Task: estimate the DFT-r2SCAN result for Co4 In1 Ti3 (space group P4/mmm, tetragonal).
Answer: CIELAB lightness 79, CIELAB a* 1, CIELAB yellow-blue coordinate b* -1 and C*ab 2

Task: estimate the DFT-r2SCAN result for Ge1 Ru2 Sb1 (space group Pmc21, orthorhombic).
Answer: CIELAB lightness 75, CIELAB a* -2, CIELAB yellow-blue coordinate b* 2 and C*ab 3

Task: estimate the DFT-r2SCAN result for As1 Pt5 Zn1 (space group P4/mmm, tetragonal).
Answer: CIELAB lightness 86, CIELAB a* 0.00, CIELAB yellow-blue coordinate b* 1 and C*ab 2

Q: What does DFT-r2SCAN give for Ba4 Pt3 Zn1 (space group Pmm2, orthorhombic)?
A: The CIELAB lightness is 72, the CIELAB a* is 0.00, the CIELAB yellow-blue coordinate b* is 0.00 and the C*ab is 0.00.

Q: What does DFT-r2SCAN give for Ba1 In2 (space group Imma, orthorhombic)?
A: The CIELAB lightness is 82, the CIELAB a* is 0.00, the CIELAB yellow-blue coordinate b* is -2 and the C*ab is 2.

Q: What does DFT-r2SCAN give for H6 Li1 Ta2 (space group C2/m, monoclinic)?
A: The CIELAB lightness is 74, the CIELAB a* is -5, the CIELAB yellow-blue coordinate b* is 9 and the C*ab is 10.

Q: What does DFT-r2SCAN give for Ca1 Mg1 Ni4 (space group F-43m, cubic)?
A: The CIELAB lightness is 83, the CIELAB a* is -2, the CIELAB yellow-blue coordinate b* is 10 and the C*ab is 10.

Task: estimate the DFT-r2SCAN result for TiNbMo2 (space group P4/mmm).
Answer: CIELAB lightness 79, CIELAB a* 1, CIELAB yellow-blue coordinate b* 1 and C*ab 1

Q: What does DFT-r2SCAN give for Ga2 Hf2 W1 (space group P4/mbm, tetragonal)?
A: The CIELAB lightness is 71, the CIELAB a* is -3, the CIELAB yellow-blue coordinate b* is -4 and the C*ab is 5.

Task: estimate the DFT-r2SCAN result for Cu1 La3 O1 (space group Pnma, orthorhombic).
Answer: CIELAB lightness 84, CIELAB a* -4, CIELAB yellow-blue coordinate b* 13 and C*ab 13

Q: What does DFT-r2SCAN give for MnPdZnGa (space group F-43m)?
A: The CIELAB lightness is 70, the CIELAB a* is 11, the CIELAB yellow-blue coordinate b* is 5 and the C*ab is 12.

Q: What does DFT-r2SCAN give for Mg1 N1 Zr6 (space group P-1, triclinic)?
A: The CIELAB lightness is 78, the CIELAB a* is 0.00, the CIELAB yellow-blue coordinate b* is 3 and the C*ab is 3.

Task: estimate the DFT-r2SCAN result for TiAuGa2 (space group Cmcm).
Answer: CIELAB lightness 79, CIELAB a* 2, CIELAB yellow-blue coordinate b* 3 and C*ab 4

Q: What does r2SCAN+rVV10 give for C1 Se2 V2 (space group R-3m, rhombohedral)?
A: The CIELAB lightness is 74, the CIELAB a* is -3, the CIELAB yellow-blue coordinate b* is 0.00 and the C*ab is 3.

Task: estimate the DFT-r2SCAN result for As2 Au1 Sm1 (space group Cmce, orthorhombic).
Answer: CIELAB lightness 77, CIELAB a* -3, CIELAB yellow-blue coordinate b* 4 and C*ab 4

Q: What does DFT-r2SCAN give for Al2 Ni7 Y3 (space group R-3m, rhombohedral)?
A: The CIELAB lightness is 80, the CIELAB a* is 5, the CIELAB yellow-blue coordinate b* is 7 and the C*ab is 9.

Q: What does DFT-r2SCAN give for La5 Mg4 Zn4 (space group I4/m, tetragonal)?
A: The CIELAB lightness is 83, the CIELAB a* is -2, the CIELAB yellow-blue coordinate b* is 4 and the C*ab is 4.

Task: estimate the DFT-r2SCAN result for La1 Ni1 (space group Pnma, orthorhombic).
Answer: CIELAB lightness 81, CIELAB a* 1, CIELAB yellow-blue coordinate b* 1 and C*ab 1

Q: What does DFT-r2SCAN give for Ni1 Pt1 Ta1 (space group Ama2, orthorhombic)?
A: The CIELAB lightness is 77, the CIELAB a* is 0.00, the CIELAB yellow-blue coordinate b* is -3 and the C*ab is 3.

Task: estimate the DFT-r2SCAN result for Ca1 P2 Rh2 (space group P-3m1, trigonal).
Answer: CIELAB lightness 73, CIELAB a* -1, CIELAB yellow-blue coordinate b* -6 and C*ab 6

Q: What does DFT-r2SCAN give for Ir1 Rh3 Si4 Y2 (space group P-4m2, tetragonal)?
A: The CIELAB lightness is 75, the CIELAB a* is -2, the CIELAB yellow-blue coordinate b* is 3 and the C*ab is 4.

Task: estimate the r2SCAN+rVV10 result for Cl1 La2 Tc2 (space group P63/mmc, hexagonal).
Answer: CIELAB lightness 72, CIELAB a* 1, CIELAB yellow-blue coordinate b* 1 and C*ab 2

Task: estimate the DFT-r2SCAN result for In1 Sc1 Zn2 (space group Amm2, orthorhombic).
Answer: CIELAB lightness 81, CIELAB a* 1, CIELAB yellow-blue coordinate b* 4 and C*ab 4

Q: What does DFT-r2SCAN give for Ag1 Pd1 Zr4 (space group Cmmm, orthorhombic)?
A: The CIELAB lightness is 82, the CIELAB a* is 2, the CIELAB yellow-blue coordinate b* is 1 and the C*ab is 2.

Q: What does DFT-r2SCAN give for Ga8 Ir3 Tb3 (space group Immm, orthorhombic)?
A: The CIELAB lightness is 76, the CIELAB a* is 0.00, the CIELAB yellow-blue coordinate b* is 2 and the C*ab is 2.

Q: What does DFT-r2SCAN give for Ga1 Pd2 Sr2 Zn1 (space group Ibam, orthorhombic)?
A: The CIELAB lightness is 83, the CIELAB a* is -2, the CIELAB yellow-blue coordinate b* is 11 and the C*ab is 11.

Task: estimate the r2SCAN+rVV10 result for CoIrTe4 (space group P2/m).
Answer: CIELAB lightness 77, CIELAB a* -2, CIELAB yellow-blue coordinate b* 2 and C*ab 3

Task: estimate the DFT-r2SCAN result for Al4 Co3 Pt1 (space group P4/mmm, tetragonal).
Answer: CIELAB lightness 72, CIELAB a* -1, CIELAB yellow-blue coordinate b* 5 and C*ab 5

Q: What does DFT-r2SCAN give for Al1 Cu2 (space group Cmcm, orthorhombic)?
A: The CIELAB lightness is 76, the CIELAB a* is 17, the CIELAB yellow-blue coordinate b* is 0.00 and the C*ab is 17.

Q: What does DFT-r2SCAN give for Ni1 Ti1 Zr2 (space group P4mm, tetragonal)?
A: The CIELAB lightness is 82, the CIELAB a* is 2, the CIELAB yellow-blue coordinate b* is 8 and the C*ab is 8.

Task: estimate the DFT-r2SCAN result for In1 Li2 Rh1 (space group F-43m, cubic).
Answer: CIELAB lightness 84, CIELAB a* 0.00, CIELAB yellow-blue coordinate b* 8 and C*ab 8

Task: estimate the DFT-r2SCAN result for Ag9 Al2 Sr3 (space group Immm, orthorhombic).
Answer: CIELAB lightness 89, CIELAB a* -1, CIELAB yellow-blue coordinate b* 2 and C*ab 2